First-principles data

| Formula | Case | Theory | Remark | DW migration barrier, defect-free, same wall area [eV] |
|---|---|---|---|---|
| Si substituting for Hf paired with an O vacancy at the 180° domain wall on (010) in polar orthorhombic (Pca2₁) Hf₀.₅Zr₀.₅O₂ | with the tetragonal pattern reversed and the polar layers in register, which is locally Pbca, cations ordered in planes that alternate along c, charge 0, defect at (0, 0, 0) and (0.25, -0.25, -0.25) of the non-polar parent's cell, 3-fold O site, one defect per 53 Å² of wall, wall moving with oxygen crossing the cation plane | LDA on r²SCAN+rVV10 geometries | not checked against measurements | 0.766 |
| substitutional La on the Ba site at the 180° domain wall lying in the (100) plane of tetragonal BaTiO₃ | with a and b clamped to SrTiO3, charge +1, defect at (0, 0, 0) of the non-polar parent's cell, one defect per 65 Å² of wall, wall moving held flat | r²SCAN on r²SCAN+rVV10 geometries | not checked against measurements | 0.312 |
| Gd_Hf at the 180° domain wall on (100) in polar orthorhombic Hf₀.₅Zr₀.₅O₂ (space group Pca2_1) | with the tetragonal pattern kept and the polar layers in register, cations ordered in planes that alternate along c, charge -1, defect at (0, 0, 0) of the non-polar parent's cell, one defect per 51 Å² of wall, wall moving with oxygen staying in its cation tetrahedron | r²SCAN on r²SCAN+rVV10 geometries | not checked against measurements; depends on the cell's width | 0.292 |
| Al substituting for Hf paired with an O vacancy at the 180° domain wall on (100) in polar orthorhombic (Pca2₁) HfO₂ | with the tetragonal pattern reversed and the polar layers in register, charge +1, defect at (0, 0, 0) and (0.25, -0.25, 0.25) of the non-polar parent's cell, 3-fold O site, one defect per 51 Å² of wall, wall moving with oxygen crossing the cation plane | r²SCAN on r²SCAN+rVV10 geometries | not checked against measurements | 0.090 |
| La substituting for Zr paired with an O vacancy at the 180° domain wall on (010) in polar orthorhombic (Pca2₁) ZrO₂ | with the tetragonal pattern reversed and the polar layers in register, which is locally Pbca, charge +1, defect at (0, 0, 0) and (-0.25, -0.25, -0.25) of the non-polar parent's cell, 3-fold O site, one defect per 54 Å² of wall, wall moving with oxygen crossing the cation plane | HSE06 on r²SCAN+rVV10 geometries | not checked against measurements | 0.768 |
| Ba_Al substitutional defect at the 180° DW on (101̄0) in wz-AlN | the zigzag inversion boundary IDB*, charge -1, one defect per 93 Å² of wall, wall moving held flat | PBEsol on r²SCAN+rVV10 geometries | not checked against measurements | 2.868 |
| Al_Zn substitutional defect at the 180° DW on (112̄0) in wz-ZnO | the armchair inversion boundary, charge +1, one defect per 116 Å² of wall, wall moving held flat | HSE06 on r²SCAN+rVV10 geometries | not checked against measurements | 0.965 |
| Sr_Al substitutional defect at the 180° DW on (112̄0) in wz-AlN | the armchair inversion boundary, charge -1, one defect per 107 Å² of wall, wall moving held flat | LDA on r²SCAN+rVV10 geometries | not checked against measurements | 1.946 |
| Zr_Ga substitutional defect at the 180° DW on (101̄0) in wz-GaN | the zigzag inversion boundary IDB*, charge +1, one defect per 99 Å² of wall, wall moving held flat | PBEsol on r²SCAN+rVV10 geometries | not checked against measurements | 3.305 |
| H_O at the 180° domain wall on (010) in polar orthorhombic HfO₂ (space group Pca2_1) | with the tetragonal pattern kept and the polar layers in register, charge +1, defect at (0.25, 0.75, 0.25) of the non-polar parent's cell, 3-fold O site, one defect per 53 Å² of wall, wall moving with oxygen staying in its cation tetrahedron | PBEsol on r²SCAN+rVV10 geometries | not checked against measurements | 0.234 |
| (101̄0) 180° domain wall decorated with an oxygen vacancy in wurtzite ZnO | the zigzag inversion boundary IDB*, charge +2, one defect per 201 Å² of wall, wall moving held flat | r²SCAN on r²SCAN+rVV10 geometries | not checked against measurements | 2.891 |
| Si_Hf at the 180° domain wall on (100) in polar orthorhombic HfO₂ (space group Pca2_1) | with the tetragonal pattern kept and the polar layers in register, charge 0, defect at (0.5, 0, 0.5) of the non-polar parent's cell, one defect per 51 Å² of wall, wall moving with oxygen staying in its cation tetrahedron | LDA on r²SCAN+rVV10 geometries | not checked against measurements; depends on the cell's width | 0.316 |